First-principles data

Task: estimate the r2SCAN result for C at the Σ13 (510)[001] symmetric tilt grain boundary in bcc W (one solute atom per 0.77 nm²) (remark: this method missed its lab check).
Answer: minimum segregation energy over all sites, relative to an interstitial site in bulk W (negative if bound) -3.12 eV